## V<sub>3</sub>CrAl<sub>2</sub>O<sub>12</sub> (C2/m, No. 12)
r2SCAN+U results
wavenumber of the lowest optical phonon at the Γ point: 121 cm-1

## Fe1 Mo1 O3 (R-3, rhombohedral)
r2SCAN+U results
wavenumber of the lowest optical phonon at the Γ point: 180 cm-1

## Nb<sub>3</sub>RbSe<sub>3</sub> (P2<sub>1</sub>/m, No. 11)
r²SCAN results
wavenumber of the lowest optical phonon at the Γ point: -25 cm-1
frequency of the highest optical mode at q = 0 neglecting LO–TO splitting: 258 cm-1

## BaSr3Mn4O12 (P-3m1)
r2SCAN+U results
wavenumber of the lowest optical phonon at the Γ point: -17 cm-1